Computed values

## ferroelectric LiTaO3 in R3c, neutral O interstitial, 40-atom cell, from the pure elements
DFT-LDA results
remark: doubtful: it includes the strain energy of another functional's geometry
defect formation energy: 0.97 eV

## IrCuAl₄ in R3̄m, #166, v(Cu)⁰, 24-atom cell, μi = μi(pure element)
DFT (PBE) results
defect formation energy: 1.34 eV

## MoGeSi in I4mm, #107, Ge(Mo)⁰, 27-atom cell, μi = μi(pure element)
optB88-vdW results
remark: doubtful: it includes the strain energy of another functional's geometry
defect formation energy: 4.69 eV

## Mn2Co21B6 in Fm-3m, neutral Mn-on-Co antisite (14-fold site), 29-atom cell, from the pure elements
MACE-MPA-0 (machine-learned potential) results
defect formation energy: -0.01 eV

## RuPt₂ in Immm, #71, v(Ru)⁰, 27-atom supercell, Pt-rich conditions
DFT (PBE) results
defect formation energy: 0.71 eV

## spinel cadmium gallate in Fd3̄m, #227, Hᵢ⁰, 28-atom cell, μi = μi(pure element)
DFT-LDA results
remark: doubtful: it includes the strain energy of another functional's geometry
defect formation energy: 0.95 eV

## hexagonal nickel(II) telluride, Bᵢ⁰, (0001) biaxial strain ε = +0.5%, 32-atom cell, Te-rich limit
PET-OMAD-S (machine-learned potential) results
defect formation energy: 2.68 eV

## Ti6CN5 in Cmmm, neutral Ti vacancy (site 4 of 4), 24-atom cell, from the pure elements
DFT (PBE) results
defect formation energy: 4.47 eV

## SnPtSSe₃ in Pm, #6, v(S)⁰ (next to 2 Pt and 1 Sn), 24-atom cell, μi = μi(pure element)
DFT-LDA results
remark: doubtful: it includes the strain energy of another functional's geometry
defect formation energy: 2.33 eV

## K₂BrCl in P4/mmm, #123, Cl(Br)⁰, 32-atom cell, μi = μi(pure element)
DFT (PBEsol) results
defect formation energy: -0.29 eV

## B₂NP in P3m1, #156, v(B)⁰ (3-fold site), 36-atom cell, μi = μi(pure element)
DFT (PBE) results
remark: doubtful: it includes the strain energy of another functional's geometry
defect formation energy: 0.58 eV

## HfTa₃C₄ in R3̄m, #166, Cᵢ⁰, (111) biaxial strain ε = +3%, 32-atom cell, relative to the pure elements
MACE-MPA-0 (machine-learned potential) results
defect formation energy: 3.84 eV

## Hf₂ZrC₃ in P3̄m1, #164, v(Zr)⁰, 24-atom cell, μi = μi(pure element)
SevenNet-l3i5 (machine-learned potential) results
defect formation energy: 8.20 eV

## GaAlNP in P3m1, #156, Ga(P)⁰ (next to 3 Al and 1 Ga), (0001) biaxial strain ε = +0.8%, 32-atom cell, relative to the pure elements
DFT (PBE) results
remark: doubtful
defect formation energy: 2.36 eV

## PdPtCd₄Zn₂ in Pmm2, #25, v(Zn)⁰ (next to 8 Cd, 2 Pd and 2 Zn), 32-atom cell, μi = μi(pure element)
DFT (PBE) results
defect formation energy: 0.10 eV

## Ga2Al3P3As2 in Cm, neutral Ga vacancy (next to 2 As and 2 P), 30-atom cell, from the pure elements
SevenNet-l3i5 (machine-learned potential) results
defect formation energy: 2.74 eV

## HfZrN₂ in P4/mmm, #123, v(Hf)⁰, (001) biaxial strain ε = +1%, 32-atom cell, relative to the pure elements
MACE-MPA-0 (machine-learned potential) results
defect formation energy: 2.33 eV

## MgInAlO₄ in R3m, #160, Mg(Al)⁰, 28-atom cell, μi = μi(pure element)
DFT (PBEsol) results
defect formation energy: 3.08 eV

## Sc2InAl2N5 in R-3m, neutral Al vacancy, 40-atom cell, from the pure elements
PET-OMat-S (machine-learned potential) results
defect formation energy: 7.16 eV

## SbInSeTe₂, v(Te)⁰ (next to 3 Sb) in a sheet, 35-atom cell, μi = μi(pure element)
PET-OMAD-S+D3(BJ) (machine-learned potential) results
defect formation energy: 1.13 eV

## HfCoNiSi₂ in C2/m, #12, v(Si)⁰ (next to 1 Co, 3 Ni and 1 Si), 30-atom cell, μi = μi(pure element)
PET-OMat-S (machine-learned potential) results
defect formation energy: 2.51 eV

## Ga₇Te₁₀ in R32, #155, v(Ga)⁰ (site 3 of 3), 34-atom supercell, Te-rich conditions
optB86b-vdW results
remark: doubtful: it includes the strain energy of another functional's geometry
defect formation energy: 1.02 eV

## Na₂SrCdSb₂ in Pmc2₁, #26, v(Sb)⁰ (next to 2 Cd, 6 Na and 1 Sr), 24-atom cell, μi = μi(pure element)
DFT (PBEsol) results
defect formation energy: 1.93 eV

## α-silicon nitride, v(N)⁰ (site 2 of 4), 28-atom supercell, Si-rich conditions
r2SCAN meta-GGA results
remark: doubtful: it includes the strain energy of another functional's geometry
defect formation energy: 3.98 eV

## β-bismuth monoiodide in C2/m, #12, Biᵢ⁰, 24-atom supercell, Bi-rich conditions
MACE-MPA-0+D3(BJ) (machine-learned potential) results
defect formation energy: 0.96 eV

## ZrN in P63/mmc, neutral H interstitial, under +0.8% of biaxial strain in the (0001) plane, 36-atom cell, Zr-rich
PET-OMAD-S (machine-learned potential) results
defect formation energy: 0.47 eV

## Pb₅Se₄Te in C2/m, #12, Se(Pb)⁰ (site 1 of 3), 30-atom cell, μi = μi(pure element)
r2SCAN meta-GGA results
remark: doubtful: it includes the strain energy of another functional's geometry
defect formation energy: 2.36 eV

## InGa3Se3S in P3m1, neutral In-on-S antisite, 32-atom cell, from the pure elements
PBE+D3(BJ) results
defect formation energy: 3.02 eV

## TiMo₃N₄ in P6̄m2, #187, v(N)⁰ (next to 3 Mo and 3 Ti), 32-atom cell, μi = μi(pure element)
DFT (PBE) results
defect formation energy: 2.72 eV

## alpha-tin in Fd3̄m, #227, v(Sn)⁰, 32-atom cell, μi = μi(pure element)
r2SCAN meta-GGA results
defect formation energy: 2.39 eV
expt.: Sn (β, I41/amd): vacancy formation energy 0.51 eV

## In3GaTeSe3 in P3m1, neutral Ga interstitial, 32-atom cell, from the pure elements
r2SCAN+D4 results
remark: doubtful
defect formation energy: 1.51 eV

## Sn₂Si₃GeN₈ in Pm, #6, v(N)⁰ (site 3 of 8), 28-atom cell, μi = μi(pure element)
r2SCAN meta-GGA results
defect formation energy: 3.76 eV